Computed values

DFT (PBEsol) gives neutral Sn_{Ge} in tetragonal ordered RuGe0.5Sn0.5 (No. 123) (32-atom cell, chemical potentials of the pure elements) a ΔEf of 0.59 eV. DFT (PBEsol) predicts that monoclinic Cs2Cd2OSe2(010) surface (No. 12) (8.7 Å slab) has a computed smallest direct gap of 1.623 eV. DD-r²SCANH predicts that Cr_{Bi} in rhombohedral Ba2BiTaO6 (1 of 4 replaced) has a net spin magnetic moment per cell of 3 μ_B and a maximum local spin moment of 2.859 μ_B. PET-OMat-S (machine-learned potential) predicts that the (101) surface of FeIn2S4 (I-42m) (4.9 Å film) has a specific surface energy of 0.28 J m-2. r²SCAN+SOC predicts that the (0001) surface of Mg3Y2Au4 (P-3m1) (9.5 Å film) (remark: doubtful: it includes the strain energy of another functional's geometry) has a specific surface energy of 0.75 J m-2. SevenNet-0 (machine-learned potential) predicts that MgVN2 (R-3m) has an elastic stiffness constant C11 of 193.2 GPa, an elastic stiffness constant C12 of 129.9 GPa, an elastic stiffness constant C13 of 129.6 GPa, an elastic stiffness constant C33 of 293.9 GPa and an elastic stiffness constant C44 of -14.75 GPa. DFT (PBEsol) gives Co_{Ag} in phi-AgIn2 (No. 140) (1 of 8 replaced) (remark: doubtful: the k-mesh, or the interpolation on it, may be too coarse) a D(E) averaged from about 0.4 eV below to about 0.4 eV above EF of 0.423 states/eV per atom. AM05 predicts that the (100) surface of Au2Zn3 (Fdd2) (4.6 Å film) has a WF of 4.52 eV. vdW-DF-C09 predicts that a two-dimensional (2D) nanosheet of indium monosulfide has a computed Eg of 2.00 eV. HISS predicts that tetragonal YAg8(110) surface (No. 139) (18.6 Å slab) (remark: doubtful: it includes the strain energy of another functional's geometry) has a specific surface energy of 0.83 J m-2. DFT-LDA predicts that neutral V_{Cl} (2-fold site) in a sheet of LiZnCl3 (40-atom cell, chemical potentials of the pure elements) (remark: doubtful: it includes the strain energy of another functional's geometry) has a ΔEf of 4.08 eV. r²SCAN+D3(BJ)-ATM predicts that neutral V_{Bi} in hexagonal BaAu3Bi3 (No. 176) (simulation box of 28 atoms) has a D(E) averaged from about 0.4 eV below to about 0.4 eV above EF of 0.364 states/eV per atom. HSE06 hybrid DFT predicts that Cu_{As} in orthorhombic silver thioarsenate (No. 31) (1 of 4 replaced) (remark: doubtful: it includes the strain energy of another functional's geometry) has a substitution energy E_sub of 3.51 eV. HSE06 hybrid DFT gives the (100) surface of NiAg2Cu4 (I4mm) (4.1 Å film) (remark: doubtful) a D(E) averaged from about 0.2 eV below to about 0.2 eV above EF of 0.249 states/eV per atom and a spin polarization ratio near the Fermi energy of -0.27 %. r2SCAN meta-GGA gives Ga substituting for Al in Zr3RhCu2Al3 (P-62m) (11.1% Ga) a D(E) averaged from about 0.4 eV below to about 0.4 eV above EF of 0.697 states/eV per atom. DFT (PBEsol) gives Au_{Pt} (next to 8 Nb and 4 Pt) in monoclinic Nb2Pt3 (No. 12) (1 of 21 replaced) a substitution energy E_sub of 0.94 eV. r²SCAN+D4 gives Si substituting for Ga in In5GaP2As4 (P3m1) (1 in 4) (remark: doubtful: the moment doesn't fit the electron count, so bands are partly filled on this k-mesh) a computed E_LUMO − E_HOMO of 0.000 eV. r2SCAN meta-GGA gives Mo substituting for W in Ca2MnWO6 (P21/c) (1 in 4) (remark: not the ground state) a net spin magnetic moment per cell of 20 μ_B and a maximum local spin moment of 4.255 μ_B. OFR2 gives tetragonal Ca4In2O (No. 141) a D(E) averaged from about 0.4 eV below to about 0.4 eV above EF of 0.327 states/eV per atom. r2SCAN meta-GGA gives Co_{Zn} in stannite-type copper zinc germanium sulfide (1 of 4 replaced) a lattice parameter a of 5.273 Å, a c of 10.60 Å, a ⟨dNN⟩ (dopant site, 4-fold coordination) of 2.299 Å and a relative variation of the volume per atom of -0.563 %. vdW-DF3-opt1 predicts that hexagonal Ca3PtAl3Sn2(10-10) surface (No. 189) (12.5 Å slab) has a D(E) averaged from about 0.2 eV below to about 0.2 eV above EF of 0.509 states/eV per atom. HSE06 hybrid DFT gives a (110) slab of TiVO4 (thickness ≈ 14 Å, indexed as {112} in the underlying tetragonal cell) a maximum local spin moment of 1.256 μ_B. M06-SX gives a neutral Au vacancy in Rb3K2AuBi2 (R-3m) (32-atom cell) a net spin magnetic moment per cell of 1 μ_B and a maximum local spin moment of 0.210 μ_B. optB88-vdW gives tetragonal Mn2Au3Al(110) surface (No. 99) (9.5 Å slab) (remark: doubtful: it includes the strain energy of another functional's geometry) a specific surface energy of 1.17 J m-2.